Calculated properties

initially bare amorphous InGaZnO$_4$ surface at an adsorbed HF coverage of 7.7 nm⁻², 1.16 nm² supercell / r²SCAN+rVV10 (remark: a rebuilt layer, which a real surface needn't reach; from a provisional projection; one patch of a glass that a learned potential made) / mean ICOHP of the intact back bonds to Ga, In, Zn before the modification (surface O bonded to 1 H of the added atoms) -4.76 eV / mean ICOHP of the intact back bonds to Ga, In, Zn after the modification (surface O bonded to 1 H of the added atoms) -3.64 eV
monoclinic HfO2 (space group P21/c), C on O's site next to interstitial H, on the O site with 3 Hf neighbours at a mean 2.08 Å, net spin 0 μB at charge +3 and 1 μB at charge +2, in a metastable form at charge +2 / HSE (remark: it has rearranged away from the named sites; one charge is never the lowest (negative U)) / mass-weighted structural difference ΔQ = (Σ m$_i$ ΔR_i²)^½ between charge states +3 and +2 3.45 amu^½ Å / maximum atomic displacement between charge states +3 and +2 0.27 Å
RuCpEt(CO)2 adsorbed on Si(100)-(2×1), with one OH and one H on each dimer, and every OH on the same side of the row, 0.85 intact molecules per nm² / r²SCAN+rVV10 / surface preparation energy (distortion to the adsorption geometry) 0.11 eV / adsorbate preparation energy 0.00 eV / interaction energy between the deformed adsorbate and the deformed surface -0.75 eV / nonlocal dispersion contribution to the adsorption energy -0.41 eV
CF4 adsorbed on bare C54-TiSi2(001), coverage 0.64 per nm², intact / optB88-vdW (remark: not checked against measurements; the thin slab distorts; the surface is metastable, as it has a lower form) / adsorption energy (negative if bound) -0.30 eV
α-quartz SiO$_2$, substitutional As on the Si site paired with a H interstitial defect, μ$_{tot}$(q = +1) = 1 μB, μ$_{tot}$(q = 0) = 0 μB, q = 0 in a metastable atomic configuration / HSE (remark: one charge is never the lowest (negative U)) / transition level ε(+1/0) measured from the VBM 2.14 eV / transition level ε(+1/0) measured down from the CBM 5.68 eV
CH$_2$CH$_2$OH adsorbed on the Ru(0001) surface with 1.9 preadsorbed EtCp ligands per nm², supercell area of 1.59 nm² / RPBE//rev-vdW-DF2 (remark: the same calculation in rev-vdW-DF2 missed its lab check on clean surfaces; the clean surface's cell may differ in width) / ΔE$_{ads}$ relative to the clean surface (positive = weaker adsorption) 0.34 eV
PtBi2 (space group Pbca), r2SCAN structure, axes a < b < c / r²SCAN+SOC + Boltzmann transport with a constant mean free path (remark: the same calculation in r2SCAN missed its lab check; without dispersion, so weakly bound layers or chains may lie too far apart) / ordinary Hall coefficient for B ∥ a and ω$_{cτ}$ ≪ 1 at 295 K (R$_H$ < 0 for electrons) -12.9 ×10⁻¹⁰ m³/C / ordinary Hall coefficient for B ∥ b and ω$_{cτ}$ ≪ 1 at 295 K (R$_H$ < 0 for electrons) -54.7 ×10⁻¹⁰ m³/C / normal Hall coefficient at 295 K in a weak magnetic field parallel to c (negative for n-type conduction) -27.1 ×10⁻¹⁰ m³/C / ordinary ⟨R$_H$⟩ (295 K, B → 0, orientation average) -31.6 ×10⁻¹⁰ m³/C
Mo(CO)₂(NO)(a) → Mo(CO)(NO)(a) + CO(a) on the molybdenum (321) surface / harmonic transition-state theory on rev-vdW-DF2 (remark: this method missed its lab check on barriers; the saddle has no imaginary mode on a rigid slab) / log10 of the forward rate coefficient in s⁻¹ at 200 °C 7.1 / log10 of the forward rate coefficient in s⁻¹ at 300 °C 8.2 / log10 of the forward rate coefficient in s⁻¹ at 400 °C 8.9 / common logarithm of the rate constant of the back reaction in s⁻¹ per site, at 300 °C and unit coverages 7.2
otherwise clean GaN(10-10), strained by +3.0% in its plane, reaction NH3(g) + CH3* → NH2* + CH4(g) (exchange with a surface group; the molecule's H atom bonds to the surface group's C atom, and the rest of the molecule stays on the surface) at a surface Ga atom, a neighbouring N bears H, 1.40 nm² cell / transition-state theory on r²SCAN+rVV10 (remark: not checked against measurements) / log10 of the gas-surface reaction rate in s⁻¹ per free site at a reactant gas pressure of 1 Torr and 700 °C 2.3 / log10 of the gas-surface reaction rate in s⁻¹ per free site at a reactant gas pressure of 1 Torr and 900 °C 2.3 / log10 of the gas-surface reaction rate in s⁻¹ per free site at a reactant gas pressure of 1 Torr and 1100 °C 2.4 / log10 k (s⁻¹) for barrier crossing from the adsorbed state, 700 °C 5.8 / log10 k (s⁻¹) for barrier crossing from the adsorbed state, 900 °C 7.2 / log10 k (s⁻¹) for barrier crossing from the adsorbed state, 1100 °C 8.1
HfBr$_4$ on an a-Si$_3$N$_4$ slab with 4.3 NH$_2$ and 4.3 NH per nm², coverage 0.86 per nm², reacted: split into HfBr3 (on N) and Br (on Si), 1 Br-Hf bond opened / r²SCAN+rVV10 (remark: not checked against measurements; one small patch, and a learned potential made the glass; the surface is metastable, as it has a lower form; other products may be lower) / reactive adsorption energy from the gas (negative if exothermic) -2.29 eV
SiHOC(CF$_3$)(CHC(CF$_3$)(O)) on the (211) surface of rhodium / rev-vdW-DF2 (remark: some starts fell apart, so it may be short-lived) / minimum adsorbate–surface O–Rh distance 2.08 Å / minimum adsorbate–surface C–Rh distance 2.10 Å / minimum adsorbate–surface Si–Rh distance 2.33 Å / maximum O-C bond length within the adsorbate 1.38 Å / max. C-C bond length (adsorbate) 1.55 Å / O–Si bond length in the adsorbate 1.70 Å